Computed values

| Crystal | Symmetry | System | Theory | Remark | Surface energy per unit area [J m-2] |
|---|---|---|---|---|---|
| Ta5WRu4(110) | No. 123 | film thickness 9.0 Å | r²SCAN | - | 2.37 |
| Ti2Cr2C3(001) | No. 12 | film thickness 14.4 Å | mBEEF | doubtful: it includes the strain energy of another functional's geometry | 1.69 |